Computed values

1. β-Si3N4(0001) surface terminated with 6.0 NH2 and 6.0 NH per nm², band of the rock of NH2 bonded to Si (5 modes per cell) at the reacting site before the step Mo(CO)6 → Mo(CO)5* + CO, 1.5 nm² cell: r²SCAN+rVV10 (remark: such values missed their lab check in r2SCAN+rVV10) lowest harmonic frequency in the band 872 cm⁻¹, position of the band's highest-lying mode in the harmonic approximation 909 cm⁻¹, harmonic wavenumber ν̃ probed by a surface-normal electric field 894 cm⁻¹, harmonic wavenumber for an electric field parallel to the surface 882 cm⁻¹